Computed values

LaAs (lanthanum monoarsenide) [No. 221] by r2SCAN+rVV10 → plasma frequency 2.31 eV, rms Fermi velocity 4.46 ×10⁵ m/s, resistivity times mean free path 42.8 ×10⁻¹⁶ Ω m²
ordered Ba0.5Ca0.5Pd5 [No. 47] by DFT-r2SCAN → plasma frequency 4.12 eV, rms Fermi velocity 3.68 ×10⁵ m/s, resistivity times mean free path 11.4 ×10⁻¹⁶ Ω m², lowest plasma frequency 3.66 eV, highest plasma frequency 4.80 eV, resistivity times mean free path along best axis 7.89 ×10⁻¹⁶ Ω m²
Ca8MgCu2 [No. 12] by DFT-r2SCAN → plasma frequency 2.70 eV, rms Fermi velocity 3.64 ×10⁵ m/s, resistivity times mean free path 27.1 ×10⁻¹⁶ Ω m², lowest plasma frequency 2.43 eV, highest plasma frequency 2.83 eV, resistivity times mean free path along best axis 25.4 ×10⁻¹⁶ Ω m²
Ta4Nb3W [No. 53] by DFT-r2SCAN → plasma frequency 7.64 eV, rms Fermi velocity 5.82 ×10⁵ m/s, resistivity times mean free path 5.16 ×10⁻¹⁶ Ω m², lowest plasma frequency 7.62 eV, highest plasma frequency 7.67 eV, resistivity times mean free path along best axis 5.13 ×10⁻¹⁶ Ω m²
Ca2Ni3Ga5 [No. 72] by DFT-r2SCAN → plasma frequency 3.22 eV, rms Fermi velocity 3.86 ×10⁵ m/s, resistivity times mean free path 19.7 ×10⁻¹⁶ Ω m², lowest plasma frequency 2.94 eV, highest plasma frequency 3.66 eV, resistivity times mean free path along best axis 16.2 ×10⁻¹⁶ Ω m²
YMg7Cu5 [No. 44] by DFT-r2SCAN → plasma frequency 4.08 eV, rms Fermi velocity 5.03 ×10⁵ m/s, resistivity times mean free path 16.2 ×10⁻¹⁶ Ω m², lowest plasma frequency 3.74 eV, highest plasma frequency 4.41 eV, resistivity times mean free path along best axis 13.6 ×10⁻¹⁶ Ω m²
Mg2FeRh4Sn [No. 123] by DFT-r2SCAN → plasma frequency 4.15 eV, rms Fermi velocity 6.71 ×10⁵ m/s, resistivity times mean free path 21.7 ×10⁻¹⁶ Ω m², lowest plasma frequency 4.10 eV, highest plasma frequency 4.18 eV, resistivity times mean free path along best axis 21.6 ×10⁻¹⁶ Ω m²
PdRh2Te6 [C2/m] by r2SCAN+rVV10 → plasma frequency 3.07 eV, rms Fermi velocity 4.89 ×10⁵ m/s, resistivity times mean free path 27.5 ×10⁻¹⁶ Ω m², lowest plasma frequency 2.53 eV, highest plasma frequency 3.47 eV, resistivity times mean free path along best axis 22.0 ×10⁻¹⁶ Ω m²
Sc2CoPd [No. 123] by DFT-r2SCAN → plasma frequency 5.26 eV, rms Fermi velocity 6.68 ×10⁵ m/s, resistivity times mean free path 12.4 ×10⁻¹⁶ Ω m², lowest plasma frequency 4.73 eV, highest plasma frequency 5.50 eV, resistivity times mean free path along best axis 11.3 ×10⁻¹⁶ Ω m²
Ti4SnPN2 [No. 187] by DFT-r2SCAN → plasma frequency 3.82 eV, rms Fermi velocity 3.71 ×10⁵ m/s, resistivity times mean free path 14.9 ×10⁻¹⁶ Ω m², lowest plasma frequency 2.31 eV, highest plasma frequency 4.38 eV, resistivity times mean free path along best axis 11.6 ×10⁻¹⁶ Ω m²
Ca2MgCu3As4 [No. 115] by DFT-r2SCAN → plasma frequency 4.55 eV, rms Fermi velocity 10.6 ×10⁵ m/s, resistivity times mean free path 27.7 ×10⁻¹⁶ Ω m², lowest plasma frequency 0.50 eV, highest plasma frequency 5.57 eV, resistivity times mean free path along best axis 18.6 ×10⁻¹⁶ Ω m²
PdAsTe [No. 198] by DFT-r2SCAN → plasma frequency 4.15 eV, rms Fermi velocity 5.46 ×10⁵ m/s, resistivity times mean free path 16.5 ×10⁻¹⁶ Ω m²
LaHfAuAs3 [No. 11] by DFT-r2SCAN → plasma frequency 2.64 eV, rms Fermi velocity 4.44 ×10⁵ m/s, resistivity times mean free path 32.2 ×10⁻¹⁶ Ω m², lowest plasma frequency 2.08 eV, highest plasma frequency 3.43 eV, resistivity times mean free path along best axis 18.8 ×10⁻¹⁶ Ω m²
La5Mg2In [I4/mmm] by DFT-r2SCAN → plasma frequency 2.30 eV, rms Fermi velocity 2.33 ×10⁵ m/s, resistivity times mean free path 23.0 ×10⁻¹⁶ Ω m², lowest plasma frequency 2.25 eV, highest plasma frequency 2.40 eV, resistivity times mean free path along best axis 21.4 ×10⁻¹⁶ Ω m²
Ca3LaTl4 [R-3m] by DFT-r2SCAN → plasma frequency 4.77 eV, rms Fermi velocity 6.48 ×10⁵ m/s, resistivity times mean free path 14.8 ×10⁻¹⁶ Ω m², lowest plasma frequency 4.73 eV, highest plasma frequency 4.86 eV, resistivity times mean free path along best axis 14.5 ×10⁻¹⁶ Ω m²
ordered Sc2Se2.5S0.5 [No. 12] by DFT-r2SCAN → plasma frequency 0.42 eV, rms Fermi velocity 2.06 ×10⁵ m/s, resistivity times mean free path 612 ×10⁻¹⁶ Ω m², lowest plasma frequency 0.31 eV, highest plasma frequency 0.46 eV, resistivity times mean free path along best axis 496 ×10⁻¹⁶ Ω m²
Zr4FeGa [No. 124] by DFT-r2SCAN → plasma frequency 2.71 eV, rms Fermi velocity 2.66 ×10⁵ m/s, resistivity times mean free path 19.6 ×10⁻¹⁶ Ω m², lowest plasma frequency 2.29 eV, highest plasma frequency 3.40 eV, resistivity times mean free path along best axis 13.7 ×10⁻¹⁶ Ω m²
NbVB3 [No. 63] by DFT-r2SCAN → plasma frequency 4.77 eV, rms Fermi velocity 4.65 ×10⁵ m/s, resistivity times mean free path 10.8 ×10⁻¹⁶ Ω m², lowest plasma frequency 4.25 eV, highest plasma frequency 5.31 eV, resistivity times mean free path along best axis 8.88 ×10⁻¹⁶ Ω m²
Hf2ZrPd4P4 [No. 6] by DFT-r2SCAN → plasma frequency 1.13 eV, rms Fermi velocity 2.86 ×10⁵ m/s, resistivity times mean free path 120 ×10⁻¹⁶ Ω m², lowest plasma frequency 0.91 eV, highest plasma frequency 1.33 eV, resistivity times mean free path along best axis 98.5 ×10⁻¹⁶ Ω m²
DyOsB2 [No. 62] by DFT-r2SCAN → plasma frequency 1.93 eV, rms Fermi velocity 2.22 ×10⁵ m/s, resistivity times mean free path 31.8 ×10⁻¹⁶ Ω m², lowest plasma frequency 1.70 eV, highest plasma frequency 2.14 eV, resistivity times mean free path along best axis 27.0 ×10⁻¹⁶ Ω m²
Zr6FeIn2 [No. 189] by DFT-r2SCAN → plasma frequency 2.74 eV, rms Fermi velocity 2.87 ×10⁵ m/s, resistivity times mean free path 22.3 ×10⁻¹⁶ Ω m², lowest plasma frequency 1.20 eV, highest plasma frequency 4.42 eV, resistivity times mean free path along best axis 9.56 ×10⁻¹⁶ Ω m²
Ta5GaP2 [No. 140] by DFT-r2SCAN → plasma frequency 4.28 eV, rms Fermi velocity 5.18 ×10⁵ m/s, resistivity times mean free path 14.6 ×10⁻¹⁶ Ω m², lowest plasma frequency 4.24 eV, highest plasma frequency 4.35 eV, resistivity times mean free path along best axis 14.0 ×10⁻¹⁶ Ω m²
BaRhAl4Si2 [P4/mmm] by DFT-r2SCAN → plasma frequency 3.52 eV, rms Fermi velocity 6.06 ×10⁵ m/s, resistivity times mean free path 26.2 ×10⁻¹⁶ Ω m², lowest plasma frequency 3.12 eV, highest plasma frequency 3.70 eV, resistivity times mean free path along best axis 23.5 ×10⁻¹⁶ Ω m²
Hf2NiCu3In2 [No. 156] by DFT-r2SCAN → plasma frequency 3.30 eV, rms Fermi velocity 4.47 ×10⁵ m/s, resistivity times mean free path 21.6 ×10⁻¹⁶ Ω m², lowest plasma frequency 2.39 eV, highest plasma frequency 3.67 eV, resistivity times mean free path along best axis 18.1 ×10⁻¹⁶ Ω m²
FeCo3Ga2 [No. 123] by DFT-r2SCAN → plasma frequency 4.60 eV, rms Fermi velocity 5.29 ×10⁵ m/s, resistivity times mean free path 13.4 ×10⁻¹⁶ Ω m², lowest plasma frequency 3.44 eV, highest plasma frequency 5.08 eV, resistivity times mean free path along best axis 11.3 ×10⁻¹⁶ Ω m²
TiNbS4 [No. 10] by r2SCAN+rVV10 → plasma frequency 3.41 eV, rms Fermi velocity 4.83 ×10⁵ m/s, resistivity times mean free path 21.1 ×10⁻¹⁶ Ω m², lowest plasma frequency 1.25 eV, highest plasma frequency 4.35 eV, resistivity times mean free path along best axis 13.2 ×10⁻¹⁶ Ω m²
Sc4Bi3Te [No. 65] by r2SCAN+rVV10 → plasma frequency 3.34 eV, rms Fermi velocity 5.96 ×10⁵ m/s, resistivity times mean free path 26.5 ×10⁻¹⁶ Ω m², lowest plasma frequency 3.31 eV, highest plasma frequency 3.37 eV, resistivity times mean free path along best axis 26.1 ×10⁻¹⁶ Ω m²
WRu3 [No. 187] by DFT-r2SCAN → plasma frequency 6.98 eV, rms Fermi velocity 5.13 ×10⁵ m/s, resistivity times mean free path 5.67 ×10⁻¹⁶ Ω m², lowest plasma frequency 6.43 eV, highest plasma frequency 7.24 eV, resistivity times mean free path along best axis 5.34 ×10⁻¹⁶ Ω m²
ScZnSi [No. 194] by DFT-r2SCAN → plasma frequency 4.60 eV, rms Fermi velocity 6.00 ×10⁵ m/s, resistivity times mean free path 14.2 ×10⁻¹⁶ Ω m², lowest plasma frequency 4.08 eV, highest plasma frequency 5.50 eV, resistivity times mean free path along best axis 10.2 ×10⁻¹⁶ Ω m²
Ag6BiCl12 [R-3] by r2SCAN+rVV10 → plasma frequency 0.79 eV, rms Fermi velocity 1.06 ×10⁵ m/s, resistivity times mean free path 94.0 ×10⁻¹⁶ Ω m², lowest plasma frequency 0.70 eV, highest plasma frequency 0.83 eV, resistivity times mean free path along best axis 86.3 ×10⁻¹⁶ Ω m²
Y2NiIrIn4 [No. 38] by DFT-r2SCAN → plasma frequency 3.71 eV, rms Fermi velocity 4.49 ×10⁵ m/s, resistivity times mean free path 17.4 ×10⁻¹⁶ Ω m², lowest plasma frequency 3.12 eV, highest plasma frequency 4.33 eV, resistivity times mean free path along best axis 13.7 ×10⁻¹⁶ Ω m²
Ba2MgIn3 [No. 8] by DFT-r2SCAN → plasma frequency 2.61 eV, rms Fermi velocity 4.33 ×10⁵ m/s, resistivity times mean free path 32.6 ×10⁻¹⁶ Ω m², lowest plasma frequency 2.28 eV, highest plasma frequency 3.02 eV, resistivity times mean free path along best axis 24.7 ×10⁻¹⁶ Ω m²